formula	space group	functional	remark	result
hexagonal Hg5 Na3 Sb1	P63/mcm	r2SCAN, for the best-conducting or the mean polarisation	above a zero of ε1 at 1.07 eV that is too damped to count	lowest plasmon energy (best-conducting or mean polarization) 9.17 eV
tetragonal Ba2 Hg1 Mg2	I4/mmm	r²SCAN	-	solar absorptance of a flat surface 30 %; LSPR quality factor −ε′/ε″ (λ = 555 nm) 1.29; R(555 nm) 67 %; T_vis (daylight, 10 nm thick film) 51 %; reflectance difference between polarizations at 555 nm 36 points; median-to-maximum ratio of the plasma frequencies along the three principal axes 1
orthorhombic K1 Rb1 Se3	Cmc21	r2SCAN+rVV10	-	ρ 3.83 g/cm3; formation energy ΔE_cp relative to the most competing phases -3 meV/atom; cohesive energy 2.94 eV atom⁻¹
LiAgF4	Pbam	r²SCAN	-	magnetic moment per atom 0.00 μB per atom
tetragonal Hg1 In1 Mg1	P4mm	PBEsol	-	magnetic moment per atom 0.00 μB per atom
FeSi-type RhSn	-	phonons alone in PBEsol, at 300 K	-	300 K mean free path of conduction electrons 12.3 nm
HgWO4	I41/a	r2SCAN+rVV10	-	magnetic moment per atom 0.00 μB per atom
CaPt4Si4	I422	r²SCAN	-	lowest optic-mode frequency ω_opt,min 35 1/cm; maximum zone-center phonon frequency without the nonanalytic correction 447 1/cm; calcium vibration frequency with the remaining atoms frozen 106 1/cm
orthorhombic Al1 C1 Y1	Cmcm	r²SCAN	-	magnetic moment per atom 0.00 μB per atom
rhombohedral In1 O6 Sb1 Zn2	R3	r²SCAN	-	magnetic moment per atom 0.00 μB per atom
tetragonal beryllium chromate (BeCrO4)	I-4	r²SCAN	-	computed E_g^dir 2.87 eV
orthorhombic Ba1 Se4 Y2	Pnma	r2SCAN+rVV10	-	computed Kane energy E_P of the lowest direct interband transition 0.00 eV